First-principles data

Ni₃Sb (space group Pmmn), cell chosen so that a < b by RPBE (remark: not checked against measurements) → a-axis ρ₀λ figure of merit in the constant-mean-free-path approximation 7.15 ×10⁻¹⁶ Ω m², ρλ along the b axis at constant λ 12.5 ×10⁻¹⁶ Ω m², c-axis ρ₀λ figure of merit in the constant-mean-free-path approximation 9.39 ×10⁻¹⁶ Ω m², orientation-averaged ρ₀λ figure of merit in the constant-mean-free-path approximation 9.19 ×10⁻¹⁶ Ω m²